Simulation summary

G0W0+BSE gives Li6Br2ICl3 (P1, #1) a RI at 589 nm (incl. excitons) of 1.782.

r²SCAN gives CsInRuH6 (P312, #149) an incompressibility of 40 GPa.

MS-B86bl gives CsScSSe (R3m, #160) an effective mass of electrons of 0.70 m_e.

r²SCAN gives Eu4PtPd (C2/m) a net spin moment of 4.75 μB per atom.

HSE06 predicts that BaP2B2O7 (R-3m, #166) has a calculated direct gap E_g,dir of 5.695 eV.

r²SCAN gives CsRbAg2Se2 (P4mm, #99) (in the unit cell of CsRbNa2Se2) (remark: doubtful) an average ε_∞ of 5.345 and an isotropically averaged refractive index n(λ → ∞) of 2.312.

HISS predicts that Nb2GaSb3 (P-4m2) has an elastic constant C33 of 323.4 GPa, an elastic constant C44 of 87.94 GPa, a Hill-averaged Poisson ratio of 0.210, a polycrystalline longitudinal sound velocity of 5.549 km s⁻¹, a polycrystalline transverse sound velocity of 3.360 km s⁻¹ and a θ_D from elastic constants of 408.1 K.

PBEsol predicts that Rb3KI8 (Cm, #8) (remark: doubtful) has an average ε_∞ of 6.949 and an isotropically averaged refractive index n(λ → ∞) of 2.636.